{"compound": "Cs3MnH6", "space_group": "Fm-3m", "method": "r²SCAN", "plasma frequency [eV]": 1.81, "Fermi velocity vF (rms) [×10⁵ m/s]": 3.36, "interconnect figure of merit ρλ [×10⁻¹⁶ Ω m²]": 52.3, "charge-current spin polarization Pj [%]": 100}
{"compound": "Sr8RhAg2", "space_group": "C2/m", "method": "r2SCAN+rVV10", "plasma frequency [eV]": 1.72, "Fermi velocity vF (rms) [×10⁵ m/s]": 3.19, "interconnect figure of merit ρλ [×10⁻¹⁶ Ω m²]": 58.1, "min. plasma freq. [eV]": 1.65, "maximum plasma energy ħω_p [eV]": 1.80, "product of bulk resistivity and mean free path (ρ0λ) along the optimal axis [×10⁻¹⁶ Ω m²]": 54.3}
{"compound": "HfFeZn11", "space_group": "C2/m", "method": "r²SCAN", "hafnium 5d density of states at the Fermi energy per eV per hafnium atom": 0.85, "iron 3d density of states at the Fermi energy per eV per iron atom": 1.09, "zinc 3d density of states at the Fermi energy per eV per zinc atom": 0.008}
{"compound": "K2SrCeF8", "space_group": "I-4m2", "method": "r2SCAN + SOC", "valence-band spin splitting Δv [meV]": 0.00, "spin splitting ΔCB [meV]": 0.00}
{"compound": "Am2O2(CO3)", "space_group": "Cmcm", "method": "r²SCAN", "Am spin moment magnitude (with SOC) [μ_B]": 5.24, "net μ_spin (SOC) [μB per formula unit]": 11.69}
{"compound": "Rh3Ni3Ti2", "space_group": "Pmmm, No. 47", "method": "r²SCAN", "mean imaginary part of the interband dielectric function from 800 to 2500 nm": 33}
{"compound": "AgRuMg4La2", "space_group": "Amm2, No. 38", "method": "r²SCAN", "44 component of the elastic stiffness tensor in Voigt notation [GPa]": 20.6, "55 component of the elastic stiffness tensor in Voigt notation [GPa]": 25.9, "66 component of the elastic stiffness tensor in Voigt notation [GPa]": 38.6}
{"compound": "HfAgKF6", "space_group": "P312, No. 149", "method": "r2SCAN shifted to the HSE06 gap", "ordinary index no at 589 nm (E ⊥ c)": 1.46, "real part of the refractive index for E ∥ c at 589 nm": 1.44}